First-principles data

Q: What does rev-vdW-DF2 give for the PF2* ⟶ PF* + F* dissociation on the mixed Ru/Si-terminated (110) facet of RuSi (CsCl type)?
A: The d_TS(P-F), breaking bond is 2.03 Å, the magnitude of the imaginary frequency at the transition state in the rigid-slab approximation is 165 cm-1, the net QTAIM charge on the adsorbate in the transition state is -0.60 e and the zero-point vibrational energy correction to the forward reaction barrier is -0.04 eV.

Q: What does rev-vdW-DF2 give for loss of one F atom from adsorbed PF3 to the surface, forming PF2* and F*, on Si-terminated NiSi2(111)?
A: The d_TS(P-F), breaking bond is 1.94 Å, the magnitude of the imaginary frequency at the transition state in the rigid-slab approximation is 207 cm-1, the net QTAIM charge on the adsorbate in the transition state is -0.40 e and the zero-point vibrational energy correction to the forward reaction barrier is -0.04 eV.

Q: What does rev-vdW-DF2 give for PF2O* dissociation to PFO* + F* at the (111) surface of iridium?
A: The d_TS(P-F), breaking bond is 2.41 Å, the magnitude of the imaginary frequency at the transition state in the rigid-slab approximation is 221 cm-1, the net QTAIM charge on the adsorbate in the transition state is -0.54 e and the zero-point vibrational energy correction to the forward reaction barrier is -0.05 eV.

Q: What does rev-vdW-DF2 give for the reaction PF2* → PF* + F* on Mo(110)?
A: The d_TS(P-F), breaking bond is 1.90 Å, the magnitude of the imaginary frequency at the transition state in the rigid-slab approximation is 120 cm-1, the net QTAIM charge on the adsorbate in the transition state is -0.90 e and the zero-point vibrational energy correction to the forward reaction barrier is -0.02 eV.